When scission of a ring bond in cyclo[C(CHC)CHCHCHCH]*, yielding CHCHCHC(CH)CHC*, on Rh(111) is calculated with harmonic transition-state theory on RPBE//rev-vdW-DF2, the log10 of the forward rate constant in s⁻¹ (200 °C) is -0.1, the log10 of the forward rate constant in s⁻¹ (300 °C) is 2.2, the log10 of the forward rate constant in s⁻¹ (400 °C) is 3.8 and the log10 of the backward rate constant in s⁻¹ (300 °C) is 7.8.
We ran harmonic transition-state theory on optB88-vdW//rev-vdW-DF2 on the step in which adsorbed CH2CH and adsorbed O react to give adsorbed C2H2 and adsorbed OH on Mo(111) (remark: the same calculation in rev-vdW-DF2 missed its lab check on barriers) and found that its log10 of the forward rate constant in s⁻¹ (200 °C, per site at unit coverages) is 3.2, its log10 of the forward rate constant in s⁻¹ (300 °C, per site at unit coverages) is 4.9, its log10 of the forward rate constant in s⁻¹ (400 °C, per site at unit coverages) is 6.2 and its log10 of the backward rate constant in s⁻¹ (300 °C, per site at unit coverages) is 3.9.
When the reaction NH2* → NH* + H* on Si/Ti-terminated C54-TiSi2(131) (axes a < b < c) is calculated with harmonic transition-state theory on r2SCAN+rVV10//rev-vdW-DF2 (remark: the same calculation in rev-vdW-DF2 missed its lab check on barriers), the log10 of the forward rate constant in s⁻¹ (200 °C) is 2.4, the log10 of the forward rate constant in s⁻¹ (300 °C) is 4.3, the log10 of the forward rate constant in s⁻¹ (400 °C) is 5.6 and the log10 of the backward rate constant in s⁻¹ (300 °C, per site at unit coverages) is -0.5.
When the reaction CH3NC* → CH2NC* + H* on Ir(111) is calculated with harmonic transition-state theory on RPBE//rev-vdW-DF2, the log10 of the forward rate constant in s⁻¹ (200 °C) is -1.7, the log10 of the forward rate constant in s⁻¹ (300 °C) is 0.4, the log10 of the forward rate constant in s⁻¹ (400 °C) is 1.9 and the log10 of the backward rate constant in s⁻¹ (300 °C, per site at unit coverages) is 4.6.
When NH3(ads) → NH2(ads) + H(ads) on Ru(10-15) at an O precoverage of 8.9 nm⁻² (surface cell area 1.35 nm²) is calculated with harmonic transition-state theory on rev-vdW-DF2 (remark: this method missed its lab check on clean surfaces' barriers; the layer rearranges into a higher form than its reference, and a lower one may exist; the barrier may be too high, as the path starts above the reactants' lowest state; the search may have missed a lower arrangement of the layer), the log10 of the forward rate constant in s⁻¹ (200 °C) is -3.6, the log10 of the forward rate constant in s⁻¹ (300 °C) is -0.7, the log10 of the forward rate constant in s⁻¹ (400 °C) is 1.4 and the log10 of the backward rate constant in s⁻¹ (300 °C, per site at unit coverages) is 3.7.
We ran harmonic transition-state theory on optB88-vdW//rev-vdW-DF2 on scission of surface-bound SiHCH3 into surface-bound CH3 and SiH on the Ni/Si termination of NiSi(111) (remark: the same calculation in rev-vdW-DF2 missed its lab check on barriers) and found that its log10 of the forward rate constant in s⁻¹ (200 °C) is 1.1, its log10 of the forward rate constant in s⁻¹ (300 °C) is 3.1, its log10 of the forward rate constant in s⁻¹ (400 °C) is 4.4 and its log10 of the backward rate constant in s⁻¹ (300 °C, per site at unit coverages) is -3.9.
When the reaction W(CO)6* → W(CO)5* + CO* on Si-terminated tetragonal WSi2(112) is calculated with harmonic transition-state theory on r2SCAN+rVV10//rev-vdW-DF2 (remark: the same calculation in rev-vdW-DF2 missed its lab check on barriers; the barrier may be far too high, as the path may not begin at the reactant's lowest pose), the log10 of the forward rate constant in s⁻¹ (200 °C) is 10.0, the log10 of the forward rate constant in s⁻¹ (300 °C) is 10.3, the log10 of the forward rate constant in s⁻¹ (400 °C) is 10.5, the log10 of the backward rate constant in s⁻¹ (300 °C, per site at unit coverages) is 6.2 and the log10 of the reaction probability per collision from the gas (300 °C) is -0.4.
We ran harmonic transition-state theory on RPBE//rev-vdW-DF2 on AlClF(ads) → AlCl(ads) + F(ads) on CoAl(110) with mixed Al/Co termination and found that its log10 of the forward rate constant in s⁻¹ (200 °C) is 6.1, its log10 of the forward rate constant in s⁻¹ (300 °C) is 7.2, its log10 of the forward rate constant in s⁻¹ (400 °C) is 8.0 and its log10 of the backward rate constant in s⁻¹ (300 °C, per site at unit coverages) is 11.9.